Calculated properties

Formula  Symmetry  Functional  Electron effective mass [m_0]
trigonal Cl9 Cr2 K3 Li1  P-3m1, #164  r2SCAN+U  1.00
monoclinic Ca2 Cu1 O6 Ru1  P2_1/c, #14  r2SCAN  3.20
triclinic Fe1 S3 Ti1 Tl1  P-1, #2  r2SCAN  3.10
orthorhombic Cs1 F6 Mg1 Mo1  Imma, #74  r2SCAN+U  1.60
MnSeO4·5H2O  P-1  r2SCAN+U+rVV10  0.63
Ra2InTaO6  Fm-3m  r2SCAN  0.47
orthorhombic Ag1 Co2 F8 Li1  Cmmm, #65  r2SCAN+U  0.85
monoclinic O3 Sb1 Sr1  P2_1/c, #14  r2SCAN  0.40
kesterite-type copper magnesium tin selenide  -  r2SCAN  0.09
orthorhombic Br3 Cs1 In1 Rb1  Cmmm, #65  r2SCAN+rVV10  0.79
monoclinic Ag2 Au1 Fr1 S2  C2/m, #12  r2SCAN+rVV10  0.47
monoclinic K3 Nb1 Pb2 S6  C2/m, #12  r2SCAN+rVV10  3.50
RaEuCuFeO5  P4mm  r2SCAN+U  14.00
triclinic C7H6FNS  P-1, #2  r2SCAN+rVV10  5.80
tetragonal cesium strontium chloride  -  r2SCAN+rVV10  0.42
CsRbCdF4  I4mm  r2SCAN  0.51